Relaxed structures from a DFT study of BCl3 adsorbed on bare Cu(110)

They can include metastable forms and reference structures, such as a clean host or a free molecule. Learned potentials proposed many of the starting structures, and made any amorphous part.

A slab (BCl3Cu72), relaxed in r2SCAN+rVV10 with the first 24 atoms held:
76
Lattice="10.07 0 0 0 10.6809 0 0 0 27" pbc="T T F"
Cu 1.259 1.78 5
Cu 3.776 1.78 5
Cu 6.294 1.78 5
Cu 8.811 1.78 5
Cu 1.259 5.34 5
Cu 3.776 5.34 5
Cu 6.294 5.34 5
Cu 8.811 5.34 5
Cu 1.259 8.901 5
Cu 3.776 8.901 5
Cu 6.294 8.901 5
Cu 8.811 8.901 5
Cu 0 0 6.259
Cu 2.518 0 6.259
Cu 5.035 0 6.259
Cu 7.553 0 6.259
Cu 0 3.56 6.259
Cu 2.518 3.56 6.259
Cu 5.035 3.56 6.259
Cu 7.553 3.56 6.259
Cu 0 7.121 6.259
Cu 2.518 7.121 6.259
Cu 5.035 7.121 6.259
Cu 7.553 7.121 6.259
Cu 1.259 1.782 7.502
Cu 3.781 1.776 7.506
Cu 6.294 1.779 7.498
Cu 8.806 1.776 7.507
Cu 1.259 5.34 7.515
Cu 3.773 5.337 7.497
Cu 6.294 5.344 7.501
Cu 8.814 5.337 7.498
Cu 1.259 8.9 7.508
Cu 3.779 8.901 7.496
Cu 6.294 8.894 7.504
Cu 8.809 8.901 7.496
Cu 0.002 0.01 8.751
Cu 2.515 0.01 8.75
Cu 2.519 3.555 8.752
Cu 5.032 3.559 8.753
Cu 7.554 3.559 8.753
Cu 10.067 3.555 8.752
Cu 2.521 7.116 8.758
Cu 5.021 7.111 8.778
Cu 7.566 7.111 8.778
Cu 10.066 7.116 8.758
Cu 5.042 10.679 8.778
Cu 7.545 10.678 8.779
Cu 6.293 1.783 10.047
Cu 6.293 5.333 10.036
Cu 1.258 8.904 10.047
Cu 3.762 8.91 10.021
Cu 6.293 8.885 10.019
Cu 8.823 8.91 10.022
Cu 1.258 1.788 10.057
Cu 3.779 1.778 10.063
Cu 8.807 1.777 10.064
Cu 1.258 5.331 10.061
Cu 3.779 5.344 10.055
Cu 8.806 5.345 10.056
Cu 0.008 0.001 11.185
Cu 2.508 0.002 11.184
Cu 5.015 0.006 11.225
Cu 7.57 0.005 11.226
Cu 2.521 3.56 11.194
Cu 5.035 3.56 11.188
Cu 7.551 3.56 11.188
Cu 10.065 3.56 11.194
Cu 0.003 7.122 11.177
Cu 2.511 7.122 11.177
Cu 5.05 7.147 11.262
Cu 7.533 7.147 11.264
B 6.286 7.963 12.837
Cl 6.287 9.863 13.164
Cl 4.744 7.264 13.627
Cl 7.82 7.262 13.636

A slab (BCl3Cu72), relaxed in r2SCAN+rVV10 with the first 24 atoms held:
76
Lattice="10.07 0 0 0 10.6809 0 0 0 27" pbc="T T F"
Cu 1.259 1.78 5
Cu 3.776 1.78 5
Cu 6.294 1.78 5
Cu 8.811 1.78 5
Cu 1.259 5.34 5
Cu 3.776 5.34 5
Cu 6.294 5.34 5
Cu 8.811 5.34 5
Cu 1.259 8.901 5
Cu 3.776 8.901 5
Cu 6.294 8.901 5
Cu 8.811 8.901 5
Cu 0 0 6.259
Cu 2.518 0 6.259
Cu 5.035 0 6.259
Cu 7.553 0 6.259
Cu 0 3.56 6.259
Cu 2.518 3.56 6.259
Cu 5.035 3.56 6.259
Cu 7.553 3.56 6.259
Cu 0 7.121 6.259
Cu 2.518 7.121 6.259
Cu 5.035 7.121 6.259
Cu 7.553 7.121 6.259
Cu 1.259 1.782 7.502
Cu 3.782 1.776 7.507
Cu 6.294 1.779 7.499
Cu 8.807 1.776 7.507
Cu 1.259 5.34 7.514
Cu 3.774 5.337 7.498
Cu 6.294 5.344 7.501
Cu 8.815 5.337 7.498
Cu 1.259 8.9 7.508
Cu 3.779 8.901 7.496
Cu 6.294 8.894 7.503
Cu 8.81 8.902 7.496
Cu 0.003 0.01 8.751
Cu 2.516 0.01 8.751
Cu 2.52 3.555 8.752
Cu 5.034 3.559 8.753
Cu 7.555 3.559 8.753
Cu 10.068 3.554 8.752
Cu 2.522 7.116 8.758
Cu 5.021 7.111 8.777
Cu 7.567 7.111 8.777
Cu 10.067 7.116 8.758
Cu 5.043 10.679 8.779
Cu 7.546 10.679 8.779
Cu 6.295 1.782 10.048
Cu 6.295 5.333 10.036
Cu 1.259 8.905 10.047
Cu 3.764 8.91 10.021
Cu 6.294 8.885 10.017
Cu 8.825 8.91 10.021
Cu 1.26 1.788 10.057
Cu 3.78 1.777 10.064
Cu 8.808 1.777 10.065
Cu 1.259 5.33 10.061
Cu 3.78 5.344 10.055
Cu 8.809 5.345 10.055
Cu 0.009 0.002 11.185
Cu 2.509 0.002 11.185
Cu 5.018 0.005 11.227
Cu 7.571 0.004 11.227
Cu 2.522 3.56 11.195
Cu 5.037 3.56 11.188
Cu 7.552 3.56 11.188
Cu 10.067 3.56 11.195
Cu 0.005 7.122 11.177
Cu 2.513 7.122 11.177
Cu 5.053 7.146 11.262
Cu 7.536 7.147 11.262
B 6.291 7.959 12.84
Cl 6.29 9.857 13.169
Cl 4.753 7.256 13.633
Cl 7.83 7.258 13.633

A slab (BCl3Cu72), relaxed in r2SCAN+rVV10 with the first 24 atoms held:
76
Lattice="10.07 0 0 0 10.6809 0 0 0 27" pbc="T T F"
Cu 1.259 1.78 5
Cu 3.776 1.78 5
Cu 6.294 1.78 5
Cu 8.811 1.78 5
Cu 1.259 5.34 5
Cu 3.776 5.34 5
Cu 6.294 5.34 5
Cu 8.811 5.34 5
Cu 1.259 8.901 5
Cu 3.776 8.901 5
Cu 6.294 8.901 5
Cu 8.811 8.901 5
Cu 0 0 6.259
Cu 2.518 0 6.259
Cu 5.035 0 6.259
Cu 7.553 0 6.259
Cu 0 3.56 6.259
Cu 2.518 3.56 6.259
Cu 5.035 3.56 6.259
Cu 7.553 3.56 6.259
Cu 0 7.121 6.259
Cu 2.518 7.121 6.259
Cu 5.035 7.121 6.259
Cu 7.553 7.121 6.259
Cu 1.256 1.776 7.498
Cu 3.777 1.783 7.502
Cu 6.297 1.776 7.497
Cu 8.812 1.78 7.515
Cu 1.261 5.341 7.496
Cu 3.777 5.333 7.503
Cu 6.292 5.341 7.495
Cu 8.812 5.34 7.508
Cu 1.264 8.897 7.507
Cu 3.777 8.9 7.499
Cu 6.289 8.897 7.507
Cu 8.812 8.903 7.502
Cu 5.05 3.55 8.776
Cu 0.005 3.555 8.758
Cu 2.504 3.55 8.777
Cu 7.549 3.555 8.758
Cu 2.525 7.118 8.779
Cu 5.029 7.118 8.779
Cu 7.556 7.13 8.75
Cu 10.069 7.13 8.751
Cu 0.003 10.674 8.752
Cu 2.516 10.678 8.754
Cu 5.038 10.678 8.754
Cu 7.551 10.674 8.752
Cu 3.777 1.772 10.035
Cu 1.247 5.348 10.022
Cu 3.778 5.324 10.017
Cu 6.308 5.349 10.021
Cu 8.813 5.344 10.047
Cu 3.777 8.902 10.049
Cu 1.263 1.784 10.055
Cu 6.292 1.783 10.054
Cu 8.812 1.77 10.062
Cu 1.264 8.897 10.065
Cu 6.291 8.897 10.065
Cu 8.812 8.908 10.058
Cu 2.52 -0.001 11.189
Cu 5.035 -0.001 11.188
Cu 7.559 3.562 11.177
Cu 10.067 3.562 11.177
Cu 2.501 7.123 11.227
Cu 5.054 7.123 11.227
Cu 7.563 7.121 11.185
Cu 10.063 7.121 11.185
Cu 0.005 10.68 11.195
Cu 7.55 10.68 11.195
Cu 2.538 3.586 11.264
Cu 5.02 3.585 11.261
B 3.785 4.392 12.841
Cl 3.784 6.291 13.17
Cl 2.249 3.689 13.637
Cl 5.327 3.691 13.631

A slab (BCl3Cu72), relaxed in rev-vdW-DF2 with the first 24 atoms held:
76
Lattice="10.204 0 0 0 10.8229 0 0 0 27.3591" pbc="T T F"
Cu 1.276 1.804 5.066
Cu 3.826 1.804 5.066
Cu 6.378 1.804 5.066
Cu 8.928 1.804 5.066
Cu 1.276 5.411 5.066
Cu 3.826 5.411 5.066
Cu 6.378 5.411 5.066
Cu 8.928 5.411 5.066
Cu 1.276 9.019 5.066
Cu 3.826 9.019 5.066
Cu 6.378 9.019 5.066
Cu 8.928 9.019 5.066
Cu 0 0 6.342
Cu 2.551 0 6.342
Cu 5.102 0 6.342
Cu 7.653 0 6.342
Cu 0 3.607 6.342
Cu 2.551 3.607 6.342
Cu 5.102 3.607 6.342
Cu 7.653 3.607 6.342
Cu 0 7.216 6.342
Cu 2.551 7.216 6.342
Cu 5.102 7.216 6.342
Cu 7.653 7.216 6.342
Cu 1.276 1.806 7.604
Cu 3.831 1.8 7.609
Cu 6.378 1.803 7.601
Cu 8.924 1.8 7.609
Cu 1.276 5.409 7.616
Cu 3.824 5.406 7.6
Cu 6.378 5.414 7.604
Cu 8.932 5.406 7.6
Cu 1.276 9.018 7.61
Cu 3.829 9.019 7.598
Cu 6.378 9.011 7.599
Cu 8.927 9.019 7.597
Cu 0.003 0.01 8.864
Cu 2.549 0.01 8.864
Cu 2.554 3.6 8.869
Cu 5.101 3.605 8.87
Cu 7.655 3.605 8.87
Cu 10.202 3.6 8.869
Cu 2.555 7.209 8.87
Cu 5.088 7.203 8.891
Cu 7.668 7.203 8.891
Cu 10.201 7.209 8.87
Cu 5.109 10.821 8.889
Cu 7.647 10.821 8.889
Cu 6.378 9.006 10.136
Cu 1.276 1.81 10.193
Cu 3.831 1.798 10.2
Cu 6.378 1.801 10.185
Cu 8.925 1.798 10.2
Cu 1.276 5.401 10.194
Cu 3.833 5.417 10.191
Cu 6.378 5.404 10.172
Cu 8.923 5.417 10.191
Cu 1.276 9.023 10.178
Cu 3.814 9.025 10.154
Cu 8.942 9.025 10.153
Cu 2.556 3.607 11.346
Cu 5.104 3.606 11.34
Cu 7.652 3.606 11.34
Cu 10.2 3.607 11.346
Cu 0.006 7.218 11.322
Cu 2.547 7.218 11.322
Cu 0.009 10.82 11.337
Cu 2.543 10.82 11.337
Cu 5.128 7.251 11.409
Cu 7.629 7.251 11.408
Cu 5.085 10.816 11.366
Cu 7.671 10.816 11.366
B 6.379 8.027 13.036
Cl 6.38 9.921 13.351
Cl 4.84 7.316 13.821
Cl 7.918 7.314 13.82

A slab (BCl3Cu72), relaxed in vdW-DF2 with the first 24 atoms held:
76
Lattice="10.6168 0 0 0 11.2608 0 0 0 28.4661" pbc="T T F"
Cu 1.327 1.877 5.271
Cu 3.981 1.877 5.271
Cu 6.636 1.877 5.271
Cu 9.289 1.877 5.271
Cu 1.327 5.63 5.271
Cu 3.981 5.63 5.271
Cu 6.636 5.63 5.271
Cu 9.289 5.63 5.271
Cu 1.327 9.384 5.271
Cu 3.981 9.384 5.271
Cu 6.636 9.384 5.271
Cu 9.289 9.384 5.271
Cu 0 0 6.599
Cu 2.655 0 6.599
Cu 5.308 0 6.599
Cu 7.963 0 6.599
Cu 0 3.753 6.599
Cu 2.655 3.753 6.599
Cu 5.308 3.753 6.599
Cu 7.963 3.753 6.599
Cu 0 7.508 6.599
Cu 2.655 7.508 6.599
Cu 5.308 7.508 6.599
Cu 7.963 7.508 6.599
Cu 1.331 1.877 7.923
Cu 3.98 1.877 7.923
Cu 6.641 1.876 7.923
Cu 9.286 1.875 7.925
Cu 1.327 5.625 7.922
Cu 3.985 5.628 7.919
Cu 6.632 5.63 7.918
Cu 9.291 5.625 7.919
Cu 1.327 9.383 7.921
Cu 3.985 9.38 7.916
Cu 6.64 9.377 7.908
Cu 9.285 9.382 7.912
Cu 0.002 0.011 9.213
Cu 2.656 0.003 9.217
Cu 5.31 0.007 9.21
Cu 0 3.739 9.222
Cu 5.311 3.744 9.222
Cu 2.657 3.756 9.221
Cu 7.963 3.75 9.229
Cu 2.655 7.499 9.215
Cu 7.966 7.494 9.235
Cu 10.615 7.498 9.217
Cu 7.965 0.005 9.266
Cu 5.309 7.497 9.269
Cu 6.627 9.383 10.547
Cu 1.33 1.89 10.626
Cu 3.98 1.891 10.623
Cu 6.647 1.862 10.642
Cu 9.281 1.859 10.649
Cu 1.32 5.624 10.62
Cu 3.991 5.64 10.625
Cu 6.649 5.649 10.614
Cu 9.283 5.641 10.616
Cu 1.334 9.384 10.608
Cu 3.974 9.373 10.599
Cu 9.312 9.391 10.559
Cu 5.279 11.257 11.748
Cu 2.657 0 11.778
Cu 2.659 3.768 11.786
Cu 5.32 3.762 11.778
Cu 7.963 3.762 11.786
Cu 10.608 3.757 11.784
Cu 0.014 7.516 11.778
Cu 2.634 7.503 11.771
Cu 0.03 11.259 11.764
Cu 5.289 7.519 11.854
Cu 7.993 7.58 11.867
Cu 7.956 11.219 11.851
B 7.658 8.196 13.877
Cl 7.951 10.068 14.148
Cl 5.825 7.798 14.269
Cl 8.806 7.183 14.874
